DD-PBE0 gives an O vacancy containing two H atoms in an a-InGaZnO4 model cooled at 3 K/ps (remark: a learned potential made the glass; not checked against measurements) a standard deviation over sites of the reaction energy per H of filling the vacancy from H2 gas (charge 0 when empty and 0 when filled, Fermi level at the conduction band minimum) of 0.25 eV and a standard deviation over sites of the reaction energy per H of filling the vacancy from H2 gas (charge +2 when empty and 0 when filled, Fermi level at the conduction band minimum) of 0.41 eV.